First-principles data

We ran rev-vdW-DF2 on CH adsorbed on Ir(211) precovered with 3.7 O per nm² (1.09 nm² cell) and found that its q_ads (Bader) is -0.27 e, its work-function difference between the surface with and without the adsorbate is -0.14 eV and its ω_max of the adsorbate (harmonic) is 3015 cm^-1.
We ran r2SCAN+rVV10 on CO on clean GaP(110) (not dissociated, surface concentration 0.80E14 cm-2) and found that its adsorbate net charge from Bader analysis is -0.02 e and its vacuum level shift ΔE_vac due to adsorption is -0.22 eV.
When atomic H adsorbed on Al/Rh-terminated RhAl(110) precovered with 3.0 PF3 per nm² (supercell area of 1.01 nm²) is calculated with rev-vdW-DF2, the q_ads (Bader) is -0.34 e, the work-function difference between the surface with and without the adsorbate is -0.03 eV and the ω_max of the adsorbate (harmonic) is 1075 cm^-1.
When Ru(acac)3 adsorbed on B-precovered Ru(0001) (23.9 B/nm²) (1.59 nm² cell, acac: acetylacetonate) is calculated with rev-vdW-DF2 (remark: the search may have missed a lower arrangement of the layer), the q_ads (Bader) is -0.61 e, the work-function difference between the surface with and without the adsorbate is -1.35 eV and the ω_max of the adsorbate (harmonic) is 3120 cm^-1.
When NiCl* on Ni/Si-terminated NiSi(111) precovered with 7.8 Ni*/nm² (supercell area of 1.16 nm²) is calculated with rev-vdW-DF2, the q_ads (Bader) is -0.51 e, the work-function difference between the surface with and without the adsorbate is 0.11 eV and the ω_max of the adsorbate (harmonic) is 282 cm^-1.
We ran rev-vdW-DF2 on NH2NH adsorbed on the (111) face of rhodium with an existing adlayer of 1.9 EtCp/nm² (supercell area of 1.57 nm²) and found that its q_ads (Bader) is -0.20 e, its work-function difference between the surface with and without the adsorbate is -0.27 eV and its ω_max of the adsorbate (harmonic) is 3360 cm^-1.
When MoOCl4 adsorbed on a silicon-terminated Mo3Si(110) slab precovered with 5.2 iodine atoms per nm² (supercell area of 1.35 nm²) is calculated with rev-vdW-DF2, the q_ads (Bader) is -1.22 e, the work-function difference between the surface with and without the adsorbate is 0.60 eV and the ω_max of the adsorbate (harmonic) is 657 cm^-1.
When CO adsorbed on clean zinc-blende ZnS(110) (not dissociated, surface concentration 0.82E14 cm-2) is calculated with r2SCAN+rVV10, the adsorbate net charge from Bader analysis is 0.03 e and the vacuum level shift ΔE_vac due to adsorption is -0.29 eV.
When atomic nitrogen on the aluminum/cobalt-terminated CoAl(110) surface precovered with oxygen at 14.3 atoms/nm² (supercell area of 0.91 nm²) is calculated with rev-vdW-DF2 (remark: the surface itself rearranges; the layer rearranges into a lower form than its reference; an adsorbed state may be short-lived; may include a further rebuilding of the surface; the layer is metastable), the q_ads (Bader) is -1.51 e, the work-function difference between the surface with and without the adsorbate is -0.01 eV and the ω_max of the adsorbate (harmonic) is 674 cm^-1.
When CH3OH adsorbed on Mo(321) with a precoverage of 3.0 (CH3)3CN nm⁻² (supercell area of 1.67 nm²) is calculated with rev-vdW-DF2 (remark: the layer has a lower arrangement that the search missed; the search may have missed a lower arrangement of the layer), the q_ads (Bader) is -0.06 e, the work-function difference between the surface with and without the adsorbate is -0.23 eV and the ω_max of the adsorbate (harmonic) is 3146 cm^-1.
We ran r2SCAN+rVV10 on HCOOH adsorbed on hydroxylated β-Ga2O3(010), with 5.8 terminal OH and 5.8 bridging OH per nm² (coverage 0.73 per nm², intact) (remark: partly dissociated, with a bond stretched by over 18%; at best metastable, as a reacted form is lower in r2SCAN+rVV10) and found that its adsorbate net charge from Bader analysis is -0.03 e and its vacuum level shift ΔE_vac due to adsorption is 0.03 eV.
We ran r2SCAN+rVV10 on MoCl5 on the chlorinated monoclinic HfO2 (-111) surface (Cl: 2.3 terminal, 6.9 bridging per nm²) (not dissociated, surface concentration 0.76E14 cm-2) and found that its adsorbate net charge from Bader analysis is -0.07 e, its vacuum level shift ΔE_vac due to adsorption is 0.44 eV and its unsigned net spin moment of the adsorbate by Hirshfeld population analysis is 0.98 Bohr magnetons.
We ran rev-vdW-DF2 on SiCl4 adsorbed on a silicon-terminated NbSi2(10-12) slab precovered with 6.5 bromine atoms per nm² (supercell area of 1.53 nm²) (remark: the surface itself rearranges) and found that its q_ads (Bader) is -0.01 e, its work-function difference between the surface with and without the adsorbate is -0.06 eV and its ω_max of the adsorbate (harmonic) is 595 cm^-1.
When the SiH3CH3 adsorbate on the CoSi(100) slab with mixed Co–Si termination and a pre-existing adlayer of 6.8 CH3 units per nm² (supercell area of 1.17 nm²) is calculated with rev-vdW-DF2, the q_ads (Bader) is -0.14 e, the work-function difference between the surface with and without the adsorbate is 0.04 eV and the ω_max of the adsorbate (harmonic) is 3040 cm^-1.
We ran rev-vdW-DF2 on nickel adatom on Si-terminated NiSi2(111) bearing 15.6 preadsorbed nickel atoms per square nanometre (supercell area of 1.15 nm²) and found that its q_ads (Bader) is 0.01 e, its work-function difference between the surface with and without the adsorbate is -0.11 eV and its ω_max of the adsorbate (harmonic) is 209 cm^-1.
We ran r2SCAN+rVV10 on dicobalt hexacarbonyl tert-butylacetylene adsorbed on Si0.5Ge0.5(100), with OH on each dimer's Si and H on its Ge, on alternate sides of the row (coverage 0.41 per nm², intact) (remark: one random arrangement of the alloy) and found that its adsorbate net charge from Bader analysis is -0.02 e and its vacuum level shift ΔE_vac due to adsorption is 0.07 eV.
We ran rev-vdW-DF2 on SiClN(CH3)2* on Co/Si-terminated CoSi2(110) and found that its q_ads (Bader) is -0.26 e, its adsorption-induced work function change at a coverage of one adsorbate per 1.21 nm² is -0.55 eV and its ω_max of the adsorbate (harmonic) is 3017 cm^-1.
When CH2CN adsorbed on Al/Cu-terminated η2-CuAl(001) (axes b < c < a) is calculated with rev-vdW-DF2, the q_ads (Bader) is -0.89 e, the adsorption-induced work function change at a coverage of one adsorbate per 1.23 nm² is -0.18 eV and the ω_max of the adsorbate (harmonic) is 3053 cm^-1.
We ran rev-vdW-DF2 on Ni(CH2CHCH) adsorbed on Al-terminated Ni2Al3(10-11) and found that its q_ads (Bader) is -2.70 e, its adsorption-induced work function change at a coverage of one adsorbate per 1.21 nm² is 0.12 eV and its ω_max of the adsorbate (harmonic) is 3012 cm^-1.
When SiH2Cl2 adsorbed on Si-terminated PtSi(011) (axes b < a < c) with 17.7 Pt per nm² adsorbed beforehand (supercell area of 1.58 nm²) is calculated with rev-vdW-DF2 (remark: an adsorbed state may be short-lived; it may split as it lands), the q_ads (Bader) is 0.08 e, the work-function difference between the surface with and without the adsorbate is -0.46 eV and the ω_max of the adsorbate (harmonic) is 2197 cm^-1.
When SiF3 on Pt(111) is calculated with rev-vdW-DF2, the q_ads (Bader) is 0.47 e, the adsorption-induced work function change at a coverage of one adsorbate per 1.29 nm² is 0.40 eV and the ω_max of the adsorbate (harmonic) is 889 cm^-1.
When the SiN(CH2CH(CH3)(O))(CH3)2 surface species on nickel (111) is calculated with rev-vdW-DF2, the q_ads (Bader) is 0.34 e, the adsorption-induced work function change at a coverage of one adsorbate per 0.85 nm² is -2.62 eV and the ω_max of the adsorbate (harmonic) is 3037 cm^-1.
When CH3CCH2* on Hf/N-terminated HfN(100) is calculated with rev-vdW-DF2, the q_ads (Bader) is -0.72 e, the adsorption-induced work function change at a coverage of one adsorbate per 1.03 nm² is 0.14 eV and the ω_max of the adsorbate (harmonic) is 3006 cm^-1.
When SiH3CH3 adsorbed on Si-terminated IrSi(011) (axes b < a < c) precovered with 4.4 PF3 per nm² (1.57 nm² cell) is calculated with rev-vdW-DF2, the q_ads (Bader) is 0.02 e, the work-function difference between the surface with and without the adsorbate is 0.10 eV and the ω_max of the adsorbate (harmonic) is 3033 cm^-1.